* two-atom system of uncharged Mo and I in free space, lowest-lying state found, taken as positive with the positive pole at I: scalar-relativistic r2SCAN electric dipole moment μ(r = 1.4 Å) 0.27 D, electric dipole moment μ(r = 1.5 Å) -0.16 D, electric dipole moment μ(r = 1.6 Å) -1.05 D, electric dipole moment μ(r = 1.8 Å) -1.57 D, electric dipole moment μ(r = 2 Å) -2.05 D, electric dipole moment μ(r = 2.2 Å) -2.63 D
* cubic Nb (space group Im-3m), O trapped at a vacancy, O in 5-fold Nb coordination: r2SCAN meta-GGA (remark: not checked against measurements) vacancy trapping energy of interstitial oxygen neglecting zero-point energy (positive when trapping is favorable) 0.75 eV, ZPE-corrected binding energy of interstitial oxygen to the vacancy (positive for attraction) 0.75 eV
* bare (110) face of tungsten, reaction [CHO2]* + Hf(NMe2)4 → NMe2* + [CHO2]Hf(NMe2)3* (Hf(NMe2)4 = tetrakis(dimethylamido)hafnium) at a full inhibitor layer of HCOOH (bound by HCOOH → CHO2* + ½ H2; 7.4 per nm²), in-plane cell area 1.48 nm²: rev-vdW-DF2//r2SCAN+rVV10 (remark: not checked against measurements; from a constrained structure, not a true saddle) saddle-point energy relative to the isolated reactants 4.30 eV, ΔE‡ (from the adsorbed state) 5.28 eV
* dissociation of adsorbed N(CH3)3 into CH3N(CH2)CH3* and H* on Al-terminated θ-CuAl2(001): rev-vdW-DF2 (remark: not checked against measurements) reaction energy for separately adsorbed reactants and products 0.21 eV
* clean Ir(111) surface after uptake of 5.2 S atoms/nm², 0.76 nm² slab cell: r2SCAN+rVV10 broken backbonds per supercell 0.0
* reaction Ti(N(CH3)2)2Cl2(g) + 15/4 [AlH(CH3)2]2(g) → Al3Ti(s) + 2 Al(N(CH3)2)(CH3)2(g) + 2 Al(CH3)2Cl(g) + 1/2 AlH2(CH3)(g) + 13/2 CH4(g): CCSD(T) with measured sublimation enthalpies and rev-vdW-DF2's formation energy of the solid reaction enthalpy at 298 K -2.41 eV
* gas-phase reaction GeMe2(NMe2)2 → GeMe2(NMe2) + NMe2: ωB97M-V//PBE0-D3(BJ) (remark: not checked against measurements) BDE_298 305.8 kJ mol⁻¹, ΔGr at 298 K and 1 bar 246 kJ mol⁻¹, ΔGr at 500 K and 1 bar 205 kJ mol⁻¹, ΔGr at 700 K and 1 bar 165 kJ mol⁻¹
* thermal ALD of RuSi on Ru/Si-terminated CsCl-type RuSi(110) from Ru(EtCp)2, then SiHCl3, then H2, doses: 10 Pa for 2 s then 100 Pa for 10 s then 100 Pa for 10 s, with 5 s purges: a mean-field microkinetic model on optB88-vdW//rev-vdW-DF2 (worse than guessing on published processes) (remark: this model missed its lab check; growth from the precursor alone may be false; the model has no sink for the precursor's carbon, so any that stays limits growth; some by-products' volatility is assumed; no growth of RuSi, with solid C favoured; that may be false, as this functional puts deposition too far uphill; the amount may depend on the film's assumed reach; not yet steady) net per-cycle Ru growth at 300 °C 0.018 atoms/nm², net per-cycle Si growth at 300 °C 0.021 atoms/nm²
* bare (110) face of RuAl, Cl atom (bonded to W, and to Al and 2 Ru of the surface) of intact adsorbed WCl6, adsorption density 1.00 nm⁻²: RPBE ΔSCF on r2SCAN+rVV10 geometries (remark: not checked against measurements; at best metastable, as a reacted form is lower) Cl 2p3/2 binding energy shift relative to Cl bonded to W in gas-phase WCl6 (work function of the adsorbate-free surface added) -1.56 eV
* amorphous InGaZnO_x (In/Ga/Zn molar ratio 1/1/2), In atom (bonded to 4 O; 3.56 Å from the defect) at interstitial H (charge +1; as a hydroxyl; nearest metals Zn at 2.3 Å, In at 2.5 Å, Zn at 2.6 Å, In at 2.7 Å and Zn at 3.2 Å): LAK on r2SCAN geometries (remark: such values missed their lab check, which had only other elements; a learned potential made the glass) ¹¹⁵In NQCC (C_Q) -348 MHz
* NO on Rh(111), slab cell with a surface area of 1.01 nm²: optB88-vdW//rev-vdW-DF2 mean energy of adsorption per adsorbed species at 1.0 nm⁻² (more negative = stronger binding, zero = unbound) -2.60 eV, mean energy of adsorption per adsorbed species at 4.0 nm⁻² (more negative = stronger binding, zero = unbound) -2.57 eV, mean energy of adsorption per adsorbed species at 6.0 nm⁻² (more negative = stronger binding, zero = unbound) -2.55 eV, mean energy of adsorption per adsorbed species at 7.9 nm⁻² (more negative = stronger binding, zero = unbound) -2.53 eV, mean energy of adsorption per adsorbed species at 9.9 nm⁻² (more negative = stronger binding, zero = unbound) -2.39 eV, mean energy of adsorption per adsorbed species at 11.9 nm⁻² (more negative = stronger binding, zero = unbound) -2.25 eV
* pseudomorphic Mo/Al(111): RPBE (remark: the same calculation in r2SCAN+rVV10 missed its lab check on wetting) incremental formation energy per atom of layer 1 vs. unstrained bulk metal (negative values indicate wetting) 0.91 eV, ΔE per atom for adding monolayer 2 from unstrained bulk metal 0.06 eV, ΔE per atom for adding monolayer 3 from unstrained bulk metal 0.33 eV, formation energy of the first monolayer per unit area, from the bulk metal and the bare substrate 2.05 J m-2, Eb per atom at 1 ML vs. free atoms (positive = bound) 4.74 eV, energy per film atom to move the first monolayer from on top of the substrate to just below its top layer -0.99 eV
* adsorbate-free Mo (110) facet, surface Mo atom (bonded to 10 Mo, and to O and Mo of the adsorbate; level with the adsorbate-free surface's top heavy atom) beside intact adsorbed MoO2Cl2, adsorption density 0.89 nm⁻²: RPBE ΔSCF on r2SCAN+rVV10 geometries (remark: its lab check passed, but had no case like this; partly dissociated, with a bond stretched by over 18%; at best metastable, as a reacted form is lower) binding energy of the Mo 3d5/2 photoemission line (zero at the Fermi level, calibrated using one measured line) 227.77 eV, Mo 3d5/2 CLS relative to the substrate component -0.12 eV
* cubic PbTe (space group Fm-3m), slip by 1/2[1-10] on (111): PBEsol on r2SCAN geometries (remark: not checked against measurements; the crystal is soft or unstable, so it depends on the cell's height) γ_usf with in-plane atomic positions held fixed and relaxation along the plane normal 555 mJ/m²
* (2×1)-reconstructed Si0.5Ge0.5(100) surface with one H bonded to each dimer atom and 2.4 HF per nm² added afterward, recoil ejection of GeH2 from the surface, kick along the outward normal to the group GeH2 as a whole, which has 1 Ge-Si and 1 Ge-Ge bonds to the surface and whose Ge lies 2.98 Å below the highest atom, 1.22 nm² cell at 0 K, one trajectory after a recoil of 5.64 eV: r2SCAN molecular dynamics spin magnetic moment within the atom-centered spheres of the GeH2 at 14.8 fs into the trajectory 0.00 μ_B, spin magnetic moment within the atom-centered spheres of the GeH2 at 29.8 fs into the trajectory 0.00 μ_B, spin magnetic moment within the atom-centered spheres of the GeH2 at 49.3 fs into the trajectory 0.00 μ_B, spin magnetic moment within the atom-centered spheres of the GeH2 at 80.8 fs into the trajectory 0.00 μ_B, spin magnetic moment within the atom-centered spheres of the GeH2 at 137.8 fs into the trajectory 0.00 μ_B, spin magnetic moment within the atom-centered spheres of the GeH2 at 223.3 fs into the trajectory 0.00 μ_B
* [In(C6H6O7)(H2O)4]⁺ cation in water, pentagonal bipyramidal, singlet, ligand bound by 1 alcohol OH and 2 carboxyl O, protonated at carboxyl O and coordinated alcohol O; ligand, in any protonation state: citrate: ωB97M-V/SMD//B3LYP-D4 with no outer waters lowest In–O(carboxyl) Wiberg bond index 0.35, WBI_max for In–O(carboxyl) 0.41, Wiberg bond order from In to the ligand's alcohol OH 0.21, minimum indium–water Wiberg bond index 0.26, highest Wiberg bond index (WBI) between In and a coordinated water molecule 0.31